First-principles data

Task: estimate the r2SCAN result for Al2NbO5 (P21/c).
Answer: theoretical band gap 0.5 eV

Task: estimate the r2SCAN result for GaMo₃N₅ (Pna2₁, No. 33).
Answer: net magnetic moment 0.0 μB/atom

Q: What does r2SCAN+rVV10 give for Sc₃Se₅ (Cmcm, No. 63)?
A: The density is 4.44 g/cm³, the energy above competing phases is 170 meV/atom and the cohesive energy is 4.95 eV/atom.

Q: What does r2SCAN give for Co₃Be (P4/mmm, No. 123)?
A: The largest atomic moment is 2.12 μB, the magnetisation is 1.45 T, the size of the spin polarisation at Fermi level is 52 % and the lead of parallel spins over the best other order is 8.9 meV per magnetic atom.

Q: What does r2SCAN give for CaB₂TeO₆ (P3₂, No. 145)?
A: The volume is 12 Å³/atom.

Q: What does r2SCAN+rVV10 give for LaAgMgSe₃ (Amm2, No. 38)?
A: The volume is 25 Å³/atom.

Q: What does r2SCAN give for BiRuO₄ (P2₁/c, No. 14)?
A: The volume is 13 Å³/atom.

Task: estimate the r2SCAN result for Th₃N₄ (I4̄3d, No. 220).
Answer: net magnetic moment 0.0 μB/atom

Task: estimate the r2SCAN+rVV10 result for ScAl₄Bi₄ (P2/m, No. 10) (spin polarization neglected).
Answer: theoretical band gap 0.0 eV

Task: estimate the r2SCAN result for Lu₂CoRu₃ (R3̄m, No. 166).
Answer: bulk modulus 170 GPa

Q: What does r2SCAN give for Fe₃Co₂Ni (P4/mmm, No. 123)?
A: The theoretical band gap is 0.0 eV.

Q: What does r2SCAN+rVV10 give for HgMn₃Te₄ (P4̄m2, No. 115)?
A: The net magnetic moment is 0.0 μB/atom.

Task: estimate the r2SCAN result for WMnB (Pnma, No. 62).
Answer: net magnetic moment 0.6 μB/atom

Q: What does r2SCAN give for LiBe₂BO₄ (I4̄2m, No. 121)?
A: The net magnetic moment is 0.0 μB/atom.

Task: estimate the r2SCAN+rVV10 result for BiCuTiO₄ (Cmme, No. 67).
Answer: theoretical band gap 1.3 eV

Task: estimate the r2SCAN result for Sr₂FeTi₂N₅ (Immm, No. 71).
Answer: volume 13 Å³/atom